Simulation summary

SrMg3Ga2 intermetallic (space group Immm, #71)
functional: r2SCAN
ε″ (interband, 3 eV): 13
ε″ (interband, 5 eV): 3.1

Ca2Rh5B4 (space group Fmmm)
functional: r2SCAN
real part of the dielectric constant at a wavelength of 633 nm: -1.5
imaginary relative permittivity (2nk) at 633 nm: 18

La2AgSn2 intermetallic (space group P4/mbm, #127)
functional: r2SCAN
ħω_p (intraband, unscreened): 3.07 eV
smallest principal value of unscreened ħω_p: 2.66 eV
first (lowest) plasmon energy: 11.95 eV
opaque-surface solar absorptance α_sol: 51 %
luminous transmittance of a 10 nm thick film: 28 %
width of the hyperbolic region: 0.00 eV

Cs2TlTiCl6 (space group P-1)
functional: r2SCAN+U+rVV10
mean Bader atomic volume of cesium: 40.0 Å3
mean Bader atomic volume of thallium: 29.2 Å3
mean Bader atomic volume of titanium: 9.5 Å3
mean Bader atomic volume of chlorine: 32.9 Å3